compound & symmetry & case & functional & remark & surface energy [J m-2] \\
\hline
ZrTa2WC4 & I-4m2 & (100) surface, 4.5 Å film & PET-MAD-S 1.6 (machine-learned potential) & - & 1.54 \\
La2HfZrPt2 & Ibam & (001) surface, 7.0 Å film & HISS & doubtful: it includes the strain energy of another functional's geometry & 1.47 \\
rhombohedral LaNiO$_{3}$(11$\bar{2}$0) surface & - & 10.8 Å film & DFT (PBEsol) & - & 1.20 \\
In$_{2}$Ga$_{2}$STe$_{3}$(11$\bar{2}$0) surface & R3m & 10.4 Å film & HSE06 hybrid DFT & doubtful: it includes the strain energy of another functional's geometry & 0.09 \\
francium thallium rhodium fluoride (Fr$_{2}$TlRhF$_{6}$) & Fm$\bar{3}$m & (1 1 0) face, 9.8 Å film & r2SCAN+SOC & - & 0.32 \\
intermetallic HfPt$_{3}$Pd$_{4}$(0 1 0) surface & Immm & 8.0 Å film & r2SCAN+SOC & doubtful: it includes the strain energy of another functional's geometry & 2.04 \\
In$_{5}$PAs$_{4}$(1 0 0) surface & Imm2 & 8.6 Å film & SevenNet-0 (machine-learned potential) & - & 0.41 \\
intermetallic Nb$_{2}$Ru(0 0 1) surface & I4/mmm & 4.8 Å film & r2SCAN meta-GGA & - & 3.13 \\
intermetallic CaLa$_{2}$Zn(0 0 1) surface & Immm & 18.4 Å film & r2SCAN meta-GGA & - & 0.99 \\
intermetallic YbZnSn(11$\bar{2}$0) surface & P6$_{3}$mc & 9.2 Å film & optPBE-vdW & doubtful: it includes the strain energy of another functional's geometry & 1.00 \\
scandium manganese silicide (ScMnSi) & P4/nmm & (1 0 0) face, 9.4 Å film & HSE06 hybrid DFT & doubtful: it includes the strain energy of another functional's geometry & 1.69 \\
La$_{5}$NS$_{4}$(0 1 0) surface & R$\bar{3}$m & 7.9 Å film & r2SCAN meta-GGA & - & 1.06 \\
GaTaO4 & Pnc2 & (110) surface, 8.5 Å film & HISS & doubtful: it includes the strain energy of another functional's geometry & 1.49 \\
intermetallic Mg$_{3}$Ag$_{2}$Ga$_{4}$Al$_{2}$(10$\bar{1}$0) surface & P$\bar{3}$m1 & 7.6 Å film & r2SCAN meta-GGA & - & 1.05 \\
intermetallic MoRuAl(1 1 0) surface & I4mm & 8.3 Å film & DFT (PBEsol) & - & 2.65 \\
intermetallic RhPt$_{2}$(0 0 1) surface & I4$_{1}$/amd & 11.6 Å film & DFT (PBEsol) & - & 2.60 \\
ZrAg2 & I4/mmm & (100) surface, 8.8 Å film & r2SCAN meta-GGA & - & 1.68 \\
intermetallic FeCoPtNi(11$\bar{2}$0) surface & R3m & 5.2 Å film & EAM (force field) & - & 2.39 \\
platinum nickel germanide (Pt$_{5}$NiGe$_{3}$) & Amm2 & (0 1 0) face, 11.5 Å film & DFT (PBEsol) & - & 1.45 \\
UPt2Sn & P63/mmc & (11-20) surface, 8.3 Å film & MACE-MPA-0 (machine-learned potential) & - & 1.10 \\
intermetallic Sc$_{2}$NiGa(1 1 0) surface & P4/mmm & 9.1 Å film & HISS & doubtful: it includes the strain energy of another functional's geometry & 1.38 \\
Ba$_{4}$SbBr$_{5}$(0 1 0) surface & C2/m & 9.8 Å film & DFT (PBEsol) & - & 0.35 \\
hafnium iridium aluminum silicide (Hf$_{3}$IrAl$_{3}$Si$_{2}$) & P$\bar{6}$2m & (10$\bar{1}$0) face, 5.7 Å film & PET-OMat-S (machine-learned potential) & - & 1.61 \\
NbW$_{2}$Ge$_{2}$Si$_{4}$(1 1 0) surface & I4mm & 6.9 Å film & r2SCAN+SOC & doubtful: it includes the strain energy of another functional's geometry & 2.11 \\
intermetallic TiRhCoZn(1 1 0) surface & F$\bar{4}$3m & 10.4 Å film & HSE06 hybrid DFT & doubtful: it includes the strain energy of another functional's geometry & 2.48 \\
Rb$_{2}$PdN$_{2}$O$_{4}$Cl$_{2}$(1 0 0) surface & Cmce & 7.6 Å film & r2SCAN meta-GGA & - & 0.14 \\
intermetallic CoPt(1 1 0) surface & I4$_{1}$/amd & 9.2 Å film & MS-PBEl & doubtful: it includes the strain energy of another functional's geometry & 2.02 \\
epsilon-dititanium nitride(1 1 0) surface & P4$_{2}$/mnm & 10.4 Å film & r2SCAN meta-GGA & - & 2.63 \\
titanium vanadium silicide (Ti$_{2}$VSi$_{6}$) & C222 & (0 0 1) face, 19.4 Å film & SevenNet-0 (machine-learned potential) & - & 1.41 \\
Bi$_{3}$AsTe$_{3}$(0 1 0) surface & P2$_{1}$/m & 10.8 Å film & BLYP & doubtful: it includes the strain energy of another functional's geometry & 0.18 \\
zirconium nickel silicide (ZrNiSi) & I4/mmm & (0 0 1) face, 12.9 Å film & BEEF-vdW & doubtful: it includes the strain energy of another functional's geometry & 1.93 \\
intermetallic Ir$_{2}$ZnGa(1 1 0) surface & P4/mmm & 12.7 Å film & r2SCAN+SOC & - & 1.97 \\